First-principles data

WC-type CrC, under biaxial strain of -1% in the (0001) plane
functional: PBE
lowest zone-center optical phonon frequency (negative if imaginary): 553.9 1/cm

magnesite (MgCO3), uniaxially strained by +3.6% along [11-20], zero transverse strain
functional: PET-OMat-S (machine-learned potential)
elastic strain energy: 8.714 meV per atom
longitudinal stress in uniaxial tension (+) or compression (−): 7.482 GPa

MgCd2ZnS4 in Pm, under biaxial strain of +1.2% in the (001) plane
functional: PET-OMat-S (machine-learned potential)
cell volume per atom: 24.2 Å3/atom

MnCoAsCl in P3m1, under 4 GPa
functional: PBEsol
cell volume per atom: 14.1 Å3/atom

W2Mo2S7Se in P3m1, under biaxial strain of -1% in the (0001) plane
functional: HSE06@PBE
calculated Eg (direct): 2.209 eV

YScAlInN4 in Cm
functional: rSCAN
calculated Eg (direct): 2.169 eV

2H-AuAlO2 in P63/mmc, under biaxial strain of -1% in the (0001) plane
functional: PBEsol
cell volume per atom: 11.0 Å3/atom

tetragonal PbTiO3
functional: GW (G0W0@PBE)
calculated bandgap: 3.29 eV